Calculated properties

crystal & theory & remark & bond dissociation enthalpy at 298 K [kJ/mol] \\
\hline
gas-phase reaction Hf(NH2)3(NMe2) → Hf(NH2)3 + NMe2 & ωB97M(2)//PBE0-D3(BJ) & not checked against measurements; a structure keeps a stray imaginary mode & 393.9 \\